Formula & Symmetry & System & Functional & Remark & Result \\
\hline
potassium gold germanide K$_3$AuGe$_4$ & Pmmn, orthorhombic & - & PBEsol & - & m$_h$* (harmonic average over directions) 0.496 m_e \\
hexaindium heptasulfide & P2$_1$/m, monoclinic & -2.25% (010) biaxial strain, out-of-plane dimension fixed & r2SCAN & - & mean NN distance 2.589 angstrom; shortest bond length from In to its first coordination sphere 2.519 angstrom; longest In–X distance (X = first-shell neighbor) 3.017 angstrom \\
As3N5 & C2/c & - & PET-MAD-S 1.6 (machine-learned potential) & - & G$_H$ 41.03 GPa; Hill Young's modulus E$_H$ 106.5 GPa; Poisson's ratio ν$_H$ in the Hill approximation 0.297; polycrystalline longitudinal elastic wave velocity v$_l$ 5.972 km s⁻¹; polycrystalline transverse sound velocity 3.207 km s⁻¹; Debye temperature Θ$_D$ from the average sound velocity 429.1 K \\
ordered Ta$_{0.75}$Nb$_{0.25}$ & Cmcm, orthorhombic & - & r2SCAN & - & lattice constant a 6.629 angstrom; lattice parameter b 9.336 angstrom; c lattice constant 4.675 angstrom; ρ$_{calc}$ 14.59 g/cm³; mean NN distance 2.848 angstrom \\
CrHfCN & P2$_1$/c, monoclinic & - & HSE06 & doubtful: it includes the strain energy of another functional's geometry & energy difference ΔE with respect to the I$\bar{4}$m2 ordered configuration -0.577 meV atom⁻¹ \\
SnHfWS6 & P3m1 & - & r2SCAN+rVV10 & - & density of electronic states g(E) within roughly 0.2 eV on either side of the Fermi level 0.187 states/eV per atom \\
Si2GeO6 & C222 & - & HSE06@PBE & - & computed E$_g$ (direct) 6.711 eV \\
Ga4In3N7 & R3m & - & r2SCAN & - & m$_h$* (harmonic average over directions) 0.661 m_e \\
GdCdAsO & P4/nmm, tetragonal & with the lattice vectors of GdZnAsO & r2SCAN & - & maximum local spin moment 6.749 μB \\
Pt$_4$Cu$_3$Sn intermetallic & I4/mmm, tetragonal & - & PBEsol & - & formation energy per atom -0.28 eV atom⁻¹ \\
carbon ditelluride & P4$_2$/mnm, tetragonal & - & HSE06+D3 & doubtful: two programs disagree under rVV10 & computed E$_g$ (direct) 2.363 eV \\
strontium nickel ruthenium germanide SrNiRuGe$_2$ & I$\bar{4}$m2, tetragonal & (100) plane strained biaxially by +0.8% & r2SCAN-L & - & computed band gap 0.00 eV \\
C$_{12}$H$_6$S$_6$ & C2/c, monoclinic & - & PBEsol+D3(BJ) & - & conduction-band effective mass 3.23 m_e \\
CaPO3 & R-3 & - & HSE06 & - & computed band gap 2.67 eV \\
Mg$_3$LaZr$_2$ intermetallic & P4/mmm, tetragonal & - & PBEsol & - & formation energy per atom 0.06 eV atom⁻¹ \\
Mn$_3$Fe$_2$Co$_2$ intermetallic & R3m, rhombohedral & (0001) plane strained biaxially by +1% & HSE06 & - & V/N 10.1 Å³ per atom \\